Simulation summary

Crystal & Space group & System & Method & Remark & E_f [eV] \\
\hline
zinc-blende CdS & F-43m & neutral S vacancy, 32-atom cell, Cd-rich & MACE-MPA-0+D3(BJ) (machine-learned potential) & - & 1.43 \\
Mo3 Nb1 S4 Se4 & Pm, monoclinic & neutral sulfur vacancy (VS) (site 1 of 4), 24-atom cell, from the pure elements & r2SCAN+D3(BJ) & - & 3.07 \\
Cu1 In1 S2 & P6₃/mmc, hexagonal & neutral indium self-interstitial (Inᵢ), 32-atom cell, from the pure elements & PET-OMat-S (machine-learned potential) & - & 0.27 \\
C1 Ge7 & C2/m, monoclinic & neutral carbon vacancy (VC), 32-atom cell, C-rich & DFT (LDA) & doubtful: it includes the strain energy of another functional's geometry & -0.85 \\
Fe1 In2 Mn1 O6 & P6̄m2, hexagonal & neutral indium vacancy (VIn), 30-atom cell, from the pure elements & DFT-PBEsol & - & 3.56 \\
chalcopyrite CdGeAs₂ & I4̄2d, tetragonal & neutral arsenic antisite on the germanium site (AsGe), 32-atom cell, from the pure elements & PET-OMat-S+D3(BJ) (machine-learned potential) & - & 0.94 \\
Co1 Fe4 Ni3 & Cmmm, orthorhombic & neutral nickel vacancy (VNi) (next to 2 Co, 8 Fe and 2 Ni), 32-atom cell, from the pure elements & DFT-r2SCAN & doubtful: it includes the strain energy of another functional's geometry & 1.97 \\
NaLiAsPN4 & I-4 & neutral Li vacancy, 32-atom cell, from the pure elements & AM05 & doubtful: it includes the strain energy of another functional's geometry & 4.01 \\
ordered Sc₀.₅Al₀.₅N & P3m1, trigonal & neutral nitrogen vacancy (VN) (next to 3 Al and 1 Sc), 36-atom cell, from the pure elements & PET-OMat-S (machine-learned potential) & - & 3.79 \\
PdTe2 & P-3m1 & neutral Pd vacancy, 27-atom cell, Te-rich & DFT-PBE & doubtful: it includes the strain energy of another functional's geometry & 0.67 \\
Al8 Co3 & C2/m, monoclinic & neutral cobalt vacancy (VCo) (next to 11 Al and 1 Co), 33-atom cell, Co-rich & DFT (LDA) & - & 2.13 \\
In5P4As & Cm & neutral In vacancy (site 5 of 5), 30-atom cell, from the pure elements & PBE+D3 & doubtful: it includes the strain energy of another functional's geometry & 3.61 \\
Al1 In1 N3 Sc1 & P3m1, trigonal & neutral nitrogen self-interstitial (Nᵢ), 24-atom cell, from the pure elements & DFT-PBE & - & 3.43 \\
Lu1 O7 Sc1 Si2 & C2, monoclinic & neutral fluorine interstitial (Fᵢ), 33-atom cell, from the pure elements & DFT-PBEsol & doubtful: it includes the strain energy of another functional's geometry & -0.74 \\
ordered AlAs₀.₅P₀.₅ & P3m1, trigonal & neutral aluminum antisite on the phosphorus site (AlP) (site 1 of 2), 32-atom cell, from the pure elements & DFT-PBE & doubtful: it includes the strain energy of another functional's geometry & 4.21 \\
TaNbP2 & Imm2 & neutral Ta vacancy, 36-atom cell, from the pure elements & DFT-PBEsol & doubtful: it includes the strain energy of another functional's geometry & 4.67 \\
In1 P6 Sc2 Y3 & P3m1, trigonal & neutral yttrium vacancy (VY) (site 3 of 3), 48-atom cell, from the pure elements & DFT-PBEsol & - & 6.19 \\
As1 Ga3 In4 P6 & Cm, monoclinic & neutral indium vacancy (VIn) (site 2 of 4), 28-atom cell, from the pure elements & DFT-PBEsol & - & 4.02 \\
Sn5SiGe6 & P31m & neutral Ge vacancy (site 1 of 3), 36-atom cell, from the pure elements & DFT-PBE & - & 1.56 \\
ordered Sr₀.₅Ca₀.₅RuO₃ & Amm2, orthorhombic & neutral oxygen vacancy (VO) (site 2 of 4), 30-atom cell, from the pure elements & DFT-PBE & doubtful: it includes the strain energy of another functional's geometry & 3.88 \\
Bi1 Sb1 Sn1 Te4 & R3m, rhombohedral & neutral bismuth antisite on the tin site (BiSn), 28-atom cell, from the pure elements & rev-vdW-DF2 & - & 0.66 \\
Hg2 Mg1 N2 & P3̄m1, trigonal & neutral mercury vacancy (VHg), 35-atom cell, from the pure elements & DFT-PBE & - & 0.58 \\
zinc-blende Si₀.₅Sn₀.₅ & - & neutral lithium interstitial (Liᵢ), 32-atom cell, Sn-rich & DFT-PBE & doubtful: it includes the strain energy of another functional's geometry & 0.35 \\
Au2 Pb1 & Fd3̄m, cubic & neutral gold vacancy (VAu), 24-atom cell, Pb-rich & DFT-r2SCAN & doubtful: it includes the strain energy of another functional's geometry & 0.72 \\